According to r2SCAN, LaNi2B2C (space group #139) has a calculated band gap of 0.00 eV. At the HSE06 level, CaOsH8 (calcium osmium hydride) (space group #89) shows a calculated band gap of 2.95 eV. According to r2SCAN, LaCoC (lanthanum cobalt carbide) (space group #131) has a calculated band gap of 0.00 eV. According to r2SCAN+rVV10, CsNaBe2Cl6 (cesium sodium beryllium chloride) (space group #15) has a calculated band gap of 6.31 eV. According to HSE06, CsRb3AgSb (cesium rubidium silver antimonide) (space group #63) has a calculated band gap of 0.82 eV. According to HSE06, K3(BH4)2Cl (space group P-3m1) has a calculated band gap of 7.28 eV. At the r2SCAN level, Pd4BiAs3 (space group Imm2) shows a calculated band gap of 0.00 eV. At the HSE06 level, RbYTe2 (space group P63/mmc) shows a calculated band gap of 2.04 eV. According to HSE06, Ag2BeGeTe4 (space group #82) has a calculated band gap of 1.01 eV. At the HSE06 level, CaTiF6 (calcium titanium fluoride) (space group #148) shows a calculated band gap of 7.15 eV. At the r2SCAN level, RbTlTeO3 (space group #31) shows a calculated band gap of 2.36 eV. At the HSE06 level, NaZnAs (space group Pnma) shows a calculated band gap of 1.22 eV. According to HSE06, Mg2(CO3)I2 (space group #150) has a calculated band gap of 4.37 eV. At the HSE06 level, Cs2ZrSeCl4 (space group P4mm) shows a calculated band gap of 3.09 eV. According to r2SCAN, AgAuI2 (silver gold iodide) (space group #5) has a calculated band gap of 2.13 eV. According to HSE06+D3, AgHgNO3 (space group #187) has a calculated band gap of 2.48 eV. At the HSE06 level, BaGeP2 (space group #122) shows a calculated band gap of 1.16 eV. At the HSE06 level, GeHSeF (space group #4) shows a calculated band gap of 1.79 eV. According to r2SCAN+rVV10, LaBi2O4I (space group P4/mmm) has a calculated band gap of 1.66 eV. At the G0W0 with spin-orbit coupling level, Hg3P2Cl2 (space group #12) shows a calculated band gap of 1.85 eV. According to PBE, intermetallic Li5Ru2Al4 (space group #166) has a calculated band gap of 0.00 eV. According to r2SCAN+U, InCrO3 (indium chromium oxide) (space group #161) has a calculated band gap of 2.27 eV. In experiments on NbS3 (type II, P21/m), the band gap is 0.38 eV (Peierls gap 2Δ of the charge-density-wave state). At the r2SCAN+rVV10 level, NbS3 (niobium sulfide) (space group #11) shows a calculated band gap of 0.00 eV. According to HSE06, AgTaO3 (silver tantalum oxide) (space group #127) has a calculated band gap of 3.19 eV.